DFT results

| Compound | Space group | Functional | Refractive index at long wavelengths | Electronic permittivity | Refractive index at 589 nm | Birefringence at long wavelengths | Birefringence at 589 nm | Onset of direct absorption at 1 per μm [eV] |
|---|---|---|---|---|---|---|---|---|
| 1T-PtS2 | P-3m1 | r2SCAN+rVV10 shifted to the HSE06 gap | 3.74 | 14.0 | 5.45 | 0.569 | 1.177 | 1.62 |